Computed values

DFT (PBEsol) run on otherwise H-covered Si(001)-2×1, band of the wag of GeH2 bonded to two Si (mixed with the twist of GeH2 bonded to two Si; one mode per cell) at the reacting site before the step Cl* + H* → HCl(g) (with one atom from each of two neighbouring top atoms that aren't dimerised (GeH-Cl and GeH-H); each site atom also has an outer H), 2.4 nm² cell (remark: not checked against measurements; rough, from few k-points) finished: sum of the two in-plane components of the infrared intensity per cell = 35 km/mol
rev-vdW-DF2 run on α-cristobalite SiO2(101) with 4.9 single silanols per nm², band of the skeletal bend at N bonded to two C and Hf (mixed with the Hf-N stretch of N bonded to two C and Hf; rock of CH3 bonded to N; one mode per cell) at the reacting site before the step O-Hf(C5H5)(NMe2)2* → O-HfH(C5H5)(NMe2)* + MeN=CH2 (earlier: HfCp(NMe2)3 binds at O-H and loses NMe2 as HNMe2), 1.6 nm² cell (remark: not checked against measurements) finished: IR intensity per cell with the field normal to the surface = 0.2 km/mol
rev-vdW-DF2 run on (2×1)-reconstructed Ge(100) surface with each dimer capped by one OH and one H and all OH on the same side of the row, band of the O-H stretch of OH bonded to Ge (4 modes per cell), in-plane cell area of 1.3 nm² (remark: not checked against measurements) finished: IR intensity per cell with the field normal to the surface = 58 km/mol
DFT (PBEsol) run on amorphous HfO2 with 6.7 OH per nm², band of the bend of OH bonded to two Hf (the 5th highest in wavenumber of 5 such; one mode per cell), 1.2 nm² cell (remark: not checked against measurements; one small patch, and a learned potential made the glass; rough, from few k-points) finished: sum of the two in-plane components of the infrared intensity per cell = 84 km/mol
DFT (PBEsol) run on β-Si3N4(0001) surface terminated with 6.0 NH2 and 6.0 NH per nm², band of the antisymmetric N-H stretch of weakly hydrogen-bonded NH2 bonded to Si (2 modes per cell) at the reacting site after the step N-MoF5* + N2H4 → N-MoF4(NHNH2)* + HF (earlier: MoF6 binds at N-H and loses F as HF; one surface proton had also moved), in-plane cell area of 1.5 nm² (remark: not checked against measurements; the product may have lower forms; rough, from few k-points) finished: sum of the two in-plane components of the infrared intensity per cell = 130 km/mol
rev-vdW-DF2 run on AlN(10-10) surface with each top-layer Al capped by one NH2 and each top-layer N by one H, band of the antisymmetric N-H stretch of weakly hydrogen-bonded NH2 bonded to Al (3 modes per cell) at the reacting site after the step N-H* + HfCl4 → N-HfCl3* + HCl, in-plane cell area of 0.9 nm² (remark: not checked against measurements; the product may have lower forms) finished: IR intensity per cell with the field normal to the surface = 1.0 km/mol
r²SCAN+rVV10 run on clean Si0.75Ge0.25(001)-2×1, band of the symmetric Si-H stretch of SiH2 bonded to Si (one mode per cell) at the reacting site after the step Si2H6(g) → Si2H5* + H* (at the two atoms of one dimer (bare Si and bare Si)), in-plane cell area of 2.4 nm² (remark: not checked against measurements; this method's intensities are noisy on Si and Ge, and weak ones by twofold or more; the product may have lower forms) finished: IR intensity per cell with the field normal to the surface = 4.9 km/mol
rev-vdW-DF2 run on 4H-SiC(0001) passivated with one OH group per surface silicon, band of the torsion of OH bonded to Si (mixed with the motion of the slab's own bonds; 7 modes per cell), in-plane cell area of 1.0 nm² (remark: not checked against measurements; an idealized termination; less sure, as it couples to atoms that were held) finished: IR intensity per cell with the field normal to the surface = 0.0 km/mol
DFT (PBEsol) run on GaN(0001) with NH3 on one quarter of the topmost Ga atoms and NH2 on all the others, band of the scissor of NH2 bonded to Ga (mixed with the antisymmetric deformation of NH3 bonded to Ga; the 2nd highest in wavenumber of 4 such; 3 modes per cell), in-plane cell area of 1.0 nm² (remark: not checked against measurements; the slab has an unscreened polarization field) finished: IR intensity per cell with the field normal to the surface = 1.3 km/mol
r²SCAN+rVV10 run on bare Ru(0001), band of the bend of CH bonded to two C and Ru (mixed with the bend of NH bonded to C and Ru; C-C stretch of CH bonded to two C and Ru; the 7th highest in wavenumber of 7 such; 5 modes per cell) at the reacting site after the step aniline → NHPh* + H* (aniline dissociates at a bond to H), 1.0 nm² cell (remark: not checked against measurements; the product may have lower forms) finished: IR intensity per cell with the field normal to the surface = 43 km/mol
r²SCAN+rVV10 run on hydroxyl-covered (0001) face of alpha-Al2O3 with 15.3 bridged OH groups/nm², band of the O-H stretch of hydrogen-bonded OH bonded to two Al (the higher in wavenumber of 2 such; one mode per cell) at the reacting site after the step O-H* + Hf(OMe)4 → O-Hf(OMe)3* + MeOH, in-plane cell area of 1.4 nm² (remark: not checked against measurements; the product may have lower forms) finished: IR intensity per cell with the field normal to the surface = 250 km/mol
DFT (PBEsol) run on hydroxylated (10-10) surface of wurtzite ZnO (3.0 terminal OH/nm², 3.0 bridging OH/nm², 3.0 H2O/nm²), band of the bend of OH bonded to three Zn (mixed with the wag of OH2 bonded to Zn; the lower in wavenumber of 2 such; 4 modes per cell), in-plane cell area of 1.3 nm² (remark: not checked against measurements; rough, from few k-points) finished: sum of the two in-plane components of the infrared intensity per cell = 900 km/mol